CaEuP2O7 (P-1) was studied in DFT (r2SCAN), where its VBM offset between the two spin channels equals 4.83 eV and its opposite-spin conduction band edge above the CBM equals 0.18 eV.
rhombohedral CaLaAsTe (R3m) was studied in r²SCAN+rVV10, where its rigidity modulus equals 33.0 GPa, its Young's modulus equals 81.9 GPa, its Poisson's ratio equals 0.24, its theoretical density equals 5.14 g/cc, its B equals 52.6 GPa and its AU equals 0.54.
Ti5Ru4Ga (P4/mmm) was studied in DFT (r2SCAN), where its ρλ along the worst axis equals 43.1 ×10⁻¹⁶ Ω m².
Within DFT (r2SCAN), cubic TaMnIrAl (F-43m) is found to have a mean Bader basin volume V_Bader of Ta of 12.6 Å3, a mean Bader basin volume V_Bader of Mn of 13.4 Å3, a mean Bader basin volume V_Bader of Ir of 24.7 Å3 and a mean Bader basin volume V_Bader of Al of 5.4 Å3.
orthorhombic CaLa5Zn6 (Cmmm) was studied in DFT (r2SCAN), where its density of states at the Fermi level equals 0.90 per eV per atom.
monoclinic Ba2Au3Sn5 (C2/c) was studied in DFT (r2SCAN), where its ρλ along the worst axis equals 44.9 ×10⁻¹⁶ Ω m².
Sr2Pt4Si3 (I-4m2) was studied in hybrid DFT (HSE06), where its computed band gap Eg equals 0.00 eV.
Cu4TeSe2S (I-4) was studied in DFT (r2SCAN), where its density of states at the Fermi level equals 0.70 per eV per atom.
tetragonal MgPd4PtSb (P4/mmm) was studied in DFT (r2SCAN), where its partial DOS of Pd 4d states at EF per eV and Pd atom equals 0.20, its partial DOS of Pt 5d states at EF per eV and Pt atom equals 0.21, its partial DOS of Sb 5s states at EF per eV and Sb atom equals 0.045 and its partial DOS of Sb 5p states at EF per eV and Sb atom equals 0.32.
Rb5SrNbAs4 (Cc) was studied in r²SCAN+rVV10, where its ΔEf equals -0.76 eV atom⁻¹.
Within DFT (r2SCAN), orthorhombic Y7C2Sb3 (Cmmm) is found to have a DOS at the Fermi level (SOC included) of 0.53 per eV per atom.
Within DFT (r2SCAN), monoclinic V2W2Mo3 (C2/m) is found to have a DOS at the Fermi level (SOC included) of 0.48 per eV per atom.